α-quartz silicon(IV) oxide in No. 154, C-vacancy pair (CSi–VO), spin-1/2 center with charge -1 and roughly C1 symmetry by r2SCAN on HSE06 geometries -> total spin population on the C atoms 0.69 electrons, total spin population on the O atoms 0.23 electrons, total spin population on the Si atoms 0.08 electrons
Ru(cyclo[C(CHCH3)CHCHCHCH])(EtCp) adsorbed on Ru(0001) by RPBE//rev-vdW-DF2 (remark: the same calculation in rev-vdW-DF2 missed its lab check) -> ΔE_f (vs. Ru(s), CH4(g), H2(g)) 16.14 eV